Computed values

According to r2SCAN, orthorhombic Al4PtIrSc2 in Amm2, no. 38 has a bulk modulus of 123 GPa.